{"compound": "BaPtSi", "space_group": "P2₁/c", "method": "DFT-r2SCAN", "field gradient Vzz (Ba) [×10²¹ V/m²]": -6.08, "field gradient's asymmetry (Ba)": 0.80, "quadrupole coupling size (Ba) [MHz]": 34.7, "highest NQR line (Ba) [MHz]": 19.1, "field gradient Vzz (Si) [×10²¹ V/m²]": -3.53, "field gradient's asymmetry (Si)": 0.73}
{"compound": "Sr2PtAg3Sn4", "space_group": "P-4m2", "method": "DFT-r2SCAN", "field gradient Vzz (Sr) [×10²¹ V/m²]": -0.75, "field gradient's asymmetry (Sr)": 0.73, "quadrupole coupling size (Sr) [MHz]": 5.50, "highest NQR line (Sr) [MHz]": 0.876}
{"compound": "Ti5CN4", "space_group": "Immm", "method": "DFT-r2SCAN", "field gradient Vzz (C) [×10²¹ V/m²]": 0.26, "field gradient's asymmetry (C)": 0.25}
{"compound": "Na6CoBr6Cl2", "space_group": "R-3m", "method": "r²SCAN+U+rVV10", "field gradient Vzz (Co) [×10²¹ V/m²]": 7.63, "field gradient's asymmetry (Co)": 0.00, "quadrupole coupling size (Co) [MHz]": 77.5, "highest NQR line (Co) [MHz]": 16.6, "field gradient Vzz (Br) [×10²¹ V/m²]": 10.7, "field gradient's asymmetry (Br)": 0.07}
{"compound": "NdRh₄B₄", "space_group": "P4₂/nmc", "method": "DFT-r2SCAN", "field gradient Vzz (Rh) [×10²¹ V/m²]": -2.96, "field gradient's asymmetry (Rh)": 0.67, "field gradient Vzz (B) [×10²¹ V/m²]": -0.40, "field gradient's asymmetry (B)": 0.46, "quadrupole coupling size (B) [MHz]": 0.392, "highest NQR line (B) [MHz]": 0.203}
{"compound": "Ag8As", "space_group": "I4/mmm", "method": "DFT-r2SCAN", "field gradient Vzz (As) [×10²¹ V/m²]": -8.04, "field gradient's asymmetry (As)": 0.00, "quadrupole coupling size (As) [MHz]": 60.4, "highest NQR line (As) [MHz]": 30.2}
{"compound": "Ca2Cu2HfS5", "space_group": "C2/m", "method": "DFT-r2SCAN", "field gradient Vzz (Ca) [×10²¹ V/m²]": 2.47, "field gradient's asymmetry (Ca)": 0.21, "quadrupole coupling size (Ca) [MHz]": 2.43, "highest NQR line (Ca) [MHz]": 0.519, "field gradient Vzz (Cu) [×10²¹ V/m²]": 2.18, "field gradient's asymmetry (Cu)": 0.41}
{"compound": "MgMn₂(BO₃)₂", "space_group": "R-3", "method": "r²SCAN+U", "field gradient Vzz (Mg) [×10²¹ V/m²]": -0.61, "field gradient's asymmetry (Mg)": 0.00, "quadrupole coupling size (Mg) [MHz]": 2.93, "highest NQR line (Mg) [MHz]": 0.880, "field gradient Vzz (Mn) [×10²¹ V/m²]": 1.70, "field gradient's asymmetry (Mn)": 0.00}
{"compound": "CaNiRh₂Ga₄", "space_group": "R-3m", "method": "DFT-r2SCAN", "field gradient Vzz (Ca) [×10²¹ V/m²]": 0.35, "field gradient's asymmetry (Ca)": 0.00, "quadrupole coupling size (Ca) [MHz]": 0.348, "highest NQR line (Ca) [MHz]": 0.075, "field gradient Vzz (Ni) [×10²¹ V/m²]": 0.63, "field gradient's asymmetry (Ni)": 0.00}
{"compound": "Sb₃Te₂S₂", "space_group": "C2/m", "method": "r²SCAN+rVV10", "field gradient Vzz (Te) [×10²¹ V/m²]": -9.26, "field gradient's asymmetry (Te)": 0.04, "field gradient Vzz (S) [×10²¹ V/m²]": -6.73, "field gradient's asymmetry (S)": 0.12, "quadrupole coupling size (S) [MHz]": 11.3, "highest NQR line (S) [MHz]": 5.66}
{"compound": "La₂AgIrO₆", "space_group": "R-3", "method": "DFT-r2SCAN", "field gradient Vzz (Ag) [×10²¹ V/m²]": 7.57, "field gradient's asymmetry (Ag)": 0.03, "field gradient Vzz (La) [×10²¹ V/m²]": 14.2, "field gradient's asymmetry (La)": 0.02, "quadrupole coupling size (La) [MHz]": 70.9, "highest NQR line (La) [MHz]": 15.2}
{"compound": "NbFe₂Ni", "space_group": "P4/mmm", "method": "DFT-r2SCAN", "field gradient Vzz (Nb) [×10²¹ V/m²]": -0.17, "field gradient's asymmetry (Nb)": 0.00, "quadrupole coupling size (Nb) [MHz]": 1.33, "highest NQR line (Nb) [MHz]": 0.221, "field gradient Vzz (Fe) [×10²¹ V/m²]": -2.74, "field gradient's asymmetry (Fe)": 0.29}
{"compound": "NiAgZn₆", "space_group": "P4/mmm", "method": "DFT-r2SCAN", "field gradient Vzz (Ni) [×10²¹ V/m²]": -0.21, "field gradient's asymmetry (Ni)": 0.00, "quadrupole coupling size (Ni) [MHz]": 0.840, "highest NQR line (Ni) [MHz]": 0.420, "field gradient Vzz (Ag) [×10²¹ V/m²]": 0.79, "field gradient's asymmetry (Ag)": 0.00}
{"compound": "MnFe3Al", "space_group": "P21/c", "method": "DFT-r2SCAN", "field gradient Vzz (Mn) [×10²¹ V/m²]": -2.28, "field gradient's asymmetry (Mn)": 0.38, "quadrupole coupling size (Mn) [MHz]": 18.2, "highest NQR line (Mn) [MHz]": 5.32, "field gradient Vzz (Al) [×10²¹ V/m²]": 0.92, "field gradient's asymmetry (Al)": 0.43}
{"compound": "NiMn₂Se₄", "space_group": "Fd-3m", "method": "DFT-r2SCAN", "field gradient Vzz (Ni) [×10²¹ V/m²]": 0.00, "field gradient Vzz (Mn) [×10²¹ V/m²]": 0.21, "field gradient's asymmetry (Mn)": 0.00, "quadrupole coupling size (Mn) [MHz]": 1.70, "highest NQR line (Mn) [MHz]": 0.509, "field gradient Vzz (Se) [×10²¹ V/m²]": 2.16}
{"compound": "Ce2S3F", "space_group": "Ibam", "method": "DFT-r2SCAN", "field gradient Vzz (F) [×10²¹ V/m²]": 4.71, "field gradient's asymmetry (F)": 0.11}